Calculated properties

| Compound | Case | Functional | Remark | Result |
|---|---|---|---|---|
| a-InGaZnO$_4$ at a low density of 5.53 g/cm³ | O atom (bonded to 2 In and 1 Ga; 1.96 Å from the defect) at interstitial H (charge -1; as a hydroxyl; nearest metals Zn at 2.6 Å, In at 2.8 Å, Ga at 2.9 Å, Ga at 2.9 Å and In at 3.1 Å) | HSE06 on r²SCAN geometries | such values missed their lab check; a learned potential made the glass; it may ionize in a larger cell; metals trap two of the electrons, and in HSE06 such forms are almost never as stable as charge +1 | ¹⁷O quadrupole coupling constant (C_Q) 4.61 MHz |
| amorphous InGaZnO_x (In/Ga/Zn molar ratio 5/1/6) | O atom (bonded to 2 In, 1 Ga and 1 Zn at 1.87 to 2.26 Å), pristine, quenched model 2 | r²SCAN with semicore states | such values missed their lab check; a learned potential made the glass | ¹⁷O quadrupole coupling constant (C_Q) -2.09 MHz |
| amorphous Ga$_2$O$_3$ | O atom (bonded to 3 Ga at 1.81 to 1.92 Å), pristine, quenched model 3 | HSE06 on r²SCAN geometries | such values missed their lab check; a learned potential made the glass | ¹⁷O quadrupole coupling constant (C_Q) 4.55 MHz |
| amorphous In-Zn oxide (In:Zn = 1:1) | O atom (bonded to 1 In and 3 Zn; 2.53 Å from the defect) at an O vacancy holding two H (charge 0; as two H on metals; the missing O was bonded to 4 In; nearest metals In at 2.1 Å, In at 2.2 Å, In at 2.2 Å, In at 2.3 Å and Zn at 3.5 Å) | HSE06 on r²SCAN geometries | such values missed their lab check; a learned potential made the glass; the sign means little, as η is near 1 | ¹⁷O quadrupole coupling constant (C_Q) -3.03 MHz |
| amorphous In-Zn oxide (In:Zn = 1:3) | O atom (bonded to 2 In and 2 Zn at 1.95 to 2.08 Å), defect-free, quenched sample 3 | LAK on r²SCAN geometries | such values missed their lab check; a learned potential made the glass | ¹⁷O quadrupole coupling constant (C_Q) 3.25 MHz |
| amorphous In-Ga-Zn oxide (In:Ga:Zn = 2:1:1) | O atom (bonded to 4 In; 2.86 Å from the defect) at interstitial H (charge -1; as H on metal; nearest metals Ga at 1.9 Å, In at 2.0 Å, Zn at 2.5 Å, In at 3.0 Å and In at 3.1 Å) | HSE06 on r²SCAN geometries | such values missed their lab check; a learned potential made the glass; usually not the lowest form at this charge | ¹⁷O quadrupole coupling constant (C_Q) 2.47 MHz |
| amorphous InGaZnO_x (In/Ga/Zn molar ratio 1/3/2) | O atom (bonded to 3 Ga; 2.71 Å from the defect) at an O vacancy holding two H (charge +2; as one H on metal and a hydroxyl; the missing O was bonded to 2 Ga and 1 Zn; nearest metals Ga at 1.9 Å, Ga at 2.0 Å, Zn at 2.9 Å, Ga at 3.3 Å and Ga at 3.3 Å) | HSE06 on r²SCAN geometries | such values missed their lab check; a learned potential made the glass | ¹⁷O quadrupole coupling constant (C_Q) 6.39 MHz |
| amorphous InGaZnO_x (In/Ga/Zn molar ratio 2/3/1) | O atom (bonded to 3 Ga; 2.87 Å from the defect) at interstitial H (charge +1; as a hydroxyl; nearest metals Ga at 2.6 Å, In at 2.6 Å, Ga at 2.7 Å, In at 2.8 Å and In at 3.0 Å) | HSE06 on r²SCAN geometries | such values missed their lab check; a learned potential made the glass | ¹⁷O quadrupole coupling constant (C_Q) 4.95 MHz |
| amorphous gallium-zinc oxide (5:1 Ga:Zn) | O atom (bonded to 2 Ga and 1 Zn; 3.12 Å from the defect) at interstitial H (charge +1; as a hydroxyl; nearest metals Zn at 2.4 Å, Ga at 2.6 Å, Ga at 2.6 Å, Zn at 2.8 Å and Zn at 2.8 Å) | r²SCAN | such values missed their lab check; a learned potential made the glass | ¹⁷O quadrupole coupling constant (C_Q) 5.89 MHz; η$_Q$ 0.47 |
| amorphous indium-zinc oxide (1:2 In:Zn) | O atom (bonded to 1 In and 3 Zn; 3.88 Å from the defect) at an O vacancy holding one H (charge -1; as H on metal; the missing O was bonded to 1 In and 2 Zn; nearest metals Zn at 1.8 Å, Zn at 2.0 Å, In at 2.2 Å, In at 3.2 Å and Zn at 3.3 Å) | r²SCAN | such values missed their lab check; a learned potential made the glass; it may ionize in a larger cell; metals trap two of the electrons, and in HSE06 such forms are almost never as stable as charge +1 | ¹⁷O quadrupole coupling constant (C_Q) -1.75 MHz; η$_Q$ 0.28 |
| amorphous indium-gallium oxide (1:1 In:Ga) | O atom (bonded to 2 In and 1 Ga at 1.85 to 2.13 Å), pristine, quenched model 2 | r²SCAN | such values missed their lab check; a learned potential made the glass | ¹⁷O quadrupole coupling constant (C_Q) 5.37 MHz; η$_Q$ 0.22 |
| amorphous InGaZnO_x (In/Ga/Zn molar ratio 1/1/2) | O atom (bonded to 1 In and 3 Zn at 1.91 to 2.26 Å), pristine, quenched model 5 | LAK on r²SCAN geometries | such values missed their lab check; a learned potential made the glass | ¹⁷O quadrupole coupling constant (C_Q) 2.15 MHz |
| amorphous InGaZnO_x (In/Ga/Zn molar ratio 1/3/6) | O atom (neighbours Ga at 1.92 Å (which has 4 O), Zn at 1.99 Å (4 O), Zn at 2.01 Å (4 O), Zn at 2.07 Å (4 O); 2.55 Å from the defect) at an O vacancy (charge +2; the missing O was bonded to 4 Zn; nearest metals Zn at 2.2 Å, Zn at 2.3 Å, Zn at 2.5 Å, Zn at 2.6 Å and Zn at 2.7 Å) | LAK on r²SCAN geometries | such values missed their lab check; a learned potential made the glass | ¹⁷O quadrupole coupling constant (C_Q) 2.70 MHz; η$_Q$ 0.43 |
| amorphous In-Zn oxide (In:Zn = 1:5) | O atom (bonded to 1 In and 3 Zn; 2.94 Å from the defect) (the higher in coupling of 2 such) at an O vacancy (charge 0; the missing O was bonded to 1 In and 4 Zn; nearest metals Zn at 1.7 Å, Zn at 1.7 Å, In at 2.3 Å, Zn at 2.3 Å and Zn at 2.4 Å) | HSE06 on r²SCAN geometries | such values missed their lab check; a learned potential made the glass; it may ionize in a larger cell | ¹⁷O quadrupole coupling constant (C_Q) 1.40 MHz |
| amorphous InGaZnO_x (In/Ga/Zn molar ratio 2/2/1) | O atom (bonded to 1 In and 2 Ga; 2.66 Å from the defect) at interstitial H (charge +1; as a hydroxyl; nearest metals Ga at 2.3 Å, Zn at 2.6 Å, Ga at 2.9 Å, In at 3.1 Å and Ga at 3.2 Å) | LAK on r²SCAN geometries | such values missed their lab check; a learned potential made the glass; includes a lasting rearrangement of the glass | ¹⁷O quadrupole coupling constant (C_Q) 4.40 MHz |
| amorphous gallium-zinc oxide (2:1 Ga:Zn) | O atom (bonded to 2 Ga and 1 Zn; 2.47 Å from the defect) at an O vacancy holding two H (charge +2; as one H on metal and a hydroxyl; the missing O was bonded to 3 Ga; nearest metals Ga at 1.6 Å, Ga at 2.0 Å, Ga at 2.7 Å, Ga at 3.4 Å and Ga at 3.4 Å) | r²SCAN | such values missed their lab check; a learned potential made the glass; includes a lasting rearrangement of the glass | ¹⁷O quadrupole coupling constant (C_Q) 5.85 MHz; η$_Q$ 0.45 |
| amorphous InGaZnO_x (In/Ga/Zn molar ratio 2/1/2) | O atom (bonded to 1 In, 1 Ga and 2 Zn; 3.71 Å from the defect) at an O vacancy holding two H (charge +2; as one H on metal and a hydroxyl; the missing O was bonded to 2 In and 2 Zn; nearest metals In at 2.2 Å, In at 2.6 Å, Zn at 2.7 Å, Zn at 3.0 Å and In at 3.8 Å) | HSE06 on r²SCAN geometries | such values missed their lab check; a learned potential made the glass; the structure isn't a minimum in HSE06 | ¹⁷O quadrupole coupling constant (C_Q) -3.81 MHz |
| amorphous indium-gallium oxide (1:2 In:Ga) | O atom (bonded to 1 In and 2 Ga; 3.48 Å from the defect) at an O vacancy (charge 0; the missing O was bonded to 1 In and 3 Ga; nearest metals In at 1.8 Å, Ga at 1.9 Å, Ga at 2.3 Å, Ga at 2.3 Å and Ga at 3.2 Å) | r²SCAN | such values missed their lab check; a learned potential made the glass | ¹⁷O quadrupole coupling constant (C_Q) 4.52 MHz; η$_Q$ 0.33 |
| amorphous InGaZnO_x (In/Ga/Zn molar ratio 10/1/1) | O atom (bonded to 3 In and 1 Ga at 1.97 to 2.26 Å), pristine, quenched model 3 | HSE06 on r²SCAN geometries | such values missed their lab check; a learned potential made the glass | ¹⁷O quadrupole coupling constant (C_Q) 1.61 MHz |
| amorphous InGaZnO_x (In/Ga/Zn molar ratio 1/1/4) | O atom (bonded to 1 In, 1 Ga and 1 Zn; 3.71 Å from the defect) at interstitial H (charge -1; as H on metal; nearest metals Zn at 1.6 Å, Zn at 1.9 Å, Zn at 2.6 Å, Zn at 2.8 Å and Zn at 2.9 Å) | HSE06 on r²SCAN geometries | such values missed their lab check; a learned potential made the glass; usually not the lowest form at this charge; includes a lasting rearrangement of the glass | ¹⁷O quadrupole coupling constant (C_Q) 4.77 MHz |
| amorphous gallium-zinc oxide (1:5 Ga:Zn) | O atom (bonded to 3 Zn; 3.93 Å from the defect) at interstitial H (charge -1; as a hydroxyl; nearest metals Zn at 2.4 Å, Zn at 2.4 Å, Zn at 2.6 Å, Zn at 2.6 Å and Zn at 3.3 Å) | HSE06 on r²SCAN geometries | such values missed their lab check; a learned potential made the glass; it may ionize in a larger cell; metals trap two of the electrons, and in HSE06 such forms are almost never as stable as charge +1; includes a lasting rearrangement of the glass | ¹⁷O quadrupole coupling constant (C_Q) 4.36 MHz |
| amorphous indium-gallium oxide (1:5 In:Ga) | O atom (bonded to 3 Ga at 1.85 to 2.03 Å), pristine, quenched model 2 | LAK on r²SCAN geometries | such values missed their lab check; a learned potential made the glass | ¹⁷O quadrupole coupling constant (C_Q) 5.34 MHz |
| amorphous gallium-zinc oxide (1:2 Ga:Zn) | O atom (bonded to 1 Ga and 3 Zn; 3.38 Å from the defect) at interstitial H (charge +1; as a hydroxyl; nearest metals Zn at 2.3 Å, Zn at 2.4 Å, Ga at 2.5 Å, Zn at 2.5 Å and Zn at 2.6 Å) | r²SCAN | such values missed their lab check; a learned potential made the glass | ¹⁷O quadrupole coupling constant (C_Q) 3.27 MHz; η$_Q$ 0.40 |
| amorphous InGaZnO_x (In/Ga/Zn molar ratio 5/1/3) | O atom (bonded to 2 In and 2 Zn; 2.99 Å from the defect) at an O vacancy (charge +2; the missing O was bonded to 2 In and 2 Zn; nearest metals Zn at 2.3 Å, In at 2.6 Å, Zn at 2.8 Å, In at 2.8 Å and Ga at 3.1 Å) | r²SCAN | such values missed their lab check; a learned potential made the glass; includes a lasting rearrangement of the glass; the sign means little, as η is near 1 | ¹⁷O quadrupole coupling constant (C_Q) 2.02 MHz; η$_Q$ 0.92 |